DFT results

- RbKMn2Cl6 [Cmmm]: GW (G₀W₀@HSE06) theoretical electronic band gap 4.99 eV
- ordered FrBr0.4I0.6 [C2/m]: r2SCAN theoretical electronic band gap 4.03 eV
- half-Heusler MgPdSb [F-43m]: vdW-DF2 theoretical electronic band gap 0.00 eV
- HfV2SnS8 [Pm], sheet, 1 layer: HSE06+D3(BJ) (remark: doubtful) theoretical electronic band gap 0.24 eV
- (110)-oriented CaLa5 surface [P4/mmm], 7.7-Å-thick slab: r2SCAN theoretical electronic band gap 0.00 eV
- (010)-oriented Nb3WMo6 surface [P2_1/m], 6.7-Å-thick slab: HSE06 theoretical electronic band gap 0.00 eV
- In2HfSiO7 [Cm]: HSE06 theoretical electronic band gap 4.46 eV
- (11-20)-oriented ZnWN2 surface [P6_3/mmc], 7.2-Å-thick slab: r2SCAN+SOC theoretical electronic band gap 0.37 eV
- YCu3P2 [C2/m], (001) surface, 12.7 Å film: HSE06 theoretical electronic band gap 0.00 eV
- ZrSn4S10 [C2/m], free-standing 2D crystal, 2 layers thick: r2SCAN+D3(BJ) theoretical electronic band gap 1.28 eV
- LaY4Al2 [R-3m], (11-20) surface, 8.0 Å film: HSE06 theoretical electronic band gap 0.00 eV
- TaAsO5 [P4/n], (100) surface, 16.6 Å film: HSE06 theoretical electronic band gap 4.32 eV
- Au5In [P2/m]: LDA theoretical electronic band gap 0.00 eV
- Fe2Pt2Pd5 [C2/m], (010) surface, 5.7 Å film: HSE06 theoretical electronic band gap 0.00 eV
- (010)-oriented TaRhP surface [Pnma], 7.5-Å-thick slab: HSE06 theoretical electronic band gap 0.00 eV [experimental value: bulk TaRhP (C37 (Co2Si type), Pnma): band gap = 0 eV (a metal, no gap)]
- Be2Nd2SiO7 [P-42_1m]: r2SCAN theoretical electronic band gap 1.84 eV
- Mg8Ag6Sn, (10-11) film, about 13 Å thick (on the ordered crystal's own axes), with Li for the outermost Ag: HSE12s theoretical electronic band gap 0.00 eV
- Cs2AsF5 [I4mm]: MS-PBEl theoretical electronic band gap 5.18 eV
- Ca2CdAsBi [Cmc2_1]: N12 (remark: doubtful: the gap is so narrow that the bands may be crossed or inverted) theoretical electronic band gap 0.04 eV
- Tl2ZnF4 [I4/mmm], (001) surface, 13.8 Å film: HISS theoretical electronic band gap 5.51 eV
- (100)-oriented ordered W0.5Mo0.5 surface [P4/nmm], 8.9-Å-thick slab: N12 theoretical electronic band gap 0.00 eV
- ZrSnS4 [Pmc2_1]: GW (G₀W₀@r2SCAN) theoretical electronic band gap 1.28 eV
- ZrCo3Ni3Si6 [Cmm2]: PBEsol theoretical electronic band gap 0.00 eV
- SrMnZrN3 [P21/m], (001) surface, 14.6 Å film: HISS theoretical electronic band gap 0.00 eV